DFT results

[rev-vdW-DF2//r²SCAN+rVV10] CoCp2 adsorbed on α-cristobalite SiO2(101) with 4.9 single silanols per nm², non-dissociative adsorption, θ = 0.61 nm⁻² (remark: the same calculation in r2SCAN+rVV10 missed its lab check): energy of adsorption, negative when adsorption is favorable = -0.61 eV